Computed values

[MACE-MPA-0 (machine-learned potential)] Na2SO4 (space group Cmcm), neutral Na vacancy (6-fold site), 28-atom cell, from the pure elements: ΔEf = 4.13 eV
[MACE-MPA-0 (machine-learned potential)] PtNi3Si4 (space group Pm), neutral Pt-on-Ni antisite defect (Pt_Ni) (site 3 of 3), 32-atom cell, from the pure elements: ΔEf = -0.18 eV
[DFT (PBEsol)] Li3TlTe3 (space group Pm-3m), neutral Te vacancy, 28-atom cell, from the pure elements: ΔEf = -0.20 eV
[DFT (PBEsol)] CrCo3Si4 (space group R3), neutral Co vacancy, 32-atom cell, from the pure elements: ΔEf = 1.54 eV